First-principles data

compound & functional & remark & thermochemical threshold energy at 0 K [eV] \\
\hline
the gas-phase ion-pair formation e⁻ + OsO2Cl2 → OsO2Cl⁺ + Cl⁻ + e⁻ & r2SCAN-D4//ωB97X-D3(BJ) & not checked against measurements & 8.82 \\
the gas-phase dissociative electron attachment e⁻ + SiMe2(iPr) → SiMe(iPr) + CH3⁻ & PBE0-D3(BJ)//ωB97X-D3(BJ) & not checked against measurements & 2.92 \\